{"compound": "Si: silicon with 1 As added and 2 Si removed, structure c27df4", "method": "PBEsol", "E − E_initial [eV]": -0.69}